With r²SCAN, we obtain for Ga3CuEu in I4mm, No. 107 a shear modulus of 42.3 GPa, a Young's modulus of 106 GPa, a Poisson ratio of 0.26, a density of 7.53 g/cm³, a hydrostatic bulk modulus of 73.8 GPa and a universal anisotropy index of 0.49.
Calculations on Ga3CuRh4La2 in P-4m2, No. 115 with r²SCAN yield a shear modulus of 26.3 GPa, a Young's modulus of 73.8 GPa, a Poisson ratio of 0.40, a density of 8.63 g/cm³, a hydrostatic bulk modulus of 126 GPa and a universal anisotropy index of 0.48.